r2SCAN run on CsCuS (space group Cmcm), +2.4% uniaxial strain along [010] finished: distance from S to its farthest first-shell neighbor = 2.150 Å, average lateral strain = -0.795 %